First-principles data

1. MnGe₃I₈ (space group No. 166): r2SCAN+U+rVV10 electron effective mass mn* (density of states) 0.53 m0, effective DOS Nc (T = 300 K) 9.8e+18 cm^-3, ΔE to next CB (same spin) 0.03 eV, effective hole mass 1.7 m0, mdh* 8.3 m0, 300 K effective density of valence-band states NV 6e+20 cm^-3
2. Sr₄Tc₃O₁₀ (space group No. 139): DFT (r2SCAN) electron effective mass mn* (density of states) 3.6 m0, effective DOS Nc (T = 300 K) 1.7e+20 cm^-3, ΔE to next CB (same spin) 0.00 eV, effective hole mass 1.7 m0, mdh* 2.4 m0, 300 K effective density of valence-band states NV 9.4e+19 cm^-3
3. C₁₁H₈N₄ (space group No. 11): r2SCAN+rVV10 electron effective mass mn* (density of states) 1.5 m0, effective DOS Nc (T = 300 K) 4.5e+19 cm^-3, energy offset of the second conduction band from the first 0.27 eV, effective hole mass 3.9 m0, mdh* 5.1 m0, 300 K effective density of valence-band states NV 2.9e+20 cm^-3
4. TlLaSnBr₆ (space group No. 163): r2SCAN+rVV10 electron effective mass mn* (density of states) 26 m0, effective DOS Nc (T = 300 K) 3.2e+21 cm^-3, energy offset of the second conduction band from the first 0.00 eV, effective hole mass 0.99 m0, mdh* 0.93 m0, 300 K effective density of valence-band states NV 2.3e+19 cm^-3
5. MnSe2O5 (space group Pbcn): r2SCAN+U electron effective mass mn* (density of states) 1.4 m0, effective DOS Nc (T = 300 K) 4.3e+19 cm^-3, ΔE to next CB (same spin) 0.35 eV, effective hole mass 2.2 m0, mdh* 6.5 m0, 300 K effective density of valence-band states NV 4.2e+20 cm^-3
6. Cs₂CdCl₂F₂ (space group No. 139): r2SCAN+rVV10 electron effective mass mn* (density of states) 0.50 m0, effective DOS Nc (T = 300 K) 8.9e+18 cm^-3, energy offset of the second conduction band from the first 2.48 eV, effective hole mass 3.8 m0, mdh* 5.6 m0, 300 K effective density of valence-band states NV 3.4e+20 cm^-3
7. KGaUCl₆ (space group No. 163): r2SCAN+U electron effective mass mn* (density of states) 24 m0, effective DOS Nc (T = 300 K) 3e+21 cm^-3, ΔE to next CB (same spin) 0.00 eV, separation between the spin-up and spin-down conduction band minima 0.89 eV, effective hole mass 5.7 m0, mdh* 4.3 m0
8. Tl₂ZnSiTe₄ (space group No. 121): r2SCAN+rVV10 electron effective mass mn* (density of states) 0.61 m0, effective DOS Nc (T = 300 K) 1.2e+19 cm^-3, energy offset of the second conduction band from the first 0.79 eV, effective hole mass 0.54 m0, mdh* 1.1 m0, 300 K effective density of valence-band states NV 3e+19 cm^-3